{"formula": "one NH3 molecule on free-standing monolayer h-BN with a pyrene-shaped 16-atom pore (four fused rings) whose 10 edge atoms are each terminated by one H", "case": "the relaxed defect's two sides differ, and one is called the upper, in its physisorption well on the way out below", "xc": "HSE06-D3(BJ) on r²SCAN+rVV10 geometries", "calculated gap between the filled and empty levels at Γ (in a periodic sheet of 122 atoms) [eV]": 5.64}